DFT-r2SCAN gives Al7SiP6As2 (Imm2) (far configuration) an a-axis lattice constant of 7.853 Å, a lattice parameter b of 7.844 Å, a c lattice constant of 21.57 Å and a shortest Si–Si distance of 6.567 Å.

DFT-HSE06 predicts that Ca2MgO3 (Immm) has an a-axis lattice constant of 3.237 Å, a lattice parameter b of 4.675 Å, a c lattice constant of 9.792 Å, a density of 3.416 g cm⁻³, an average nearest-neighbor distance ⟨dNN⟩ of 2.242 Å and a closest atom–atom distance of 2.195 Å.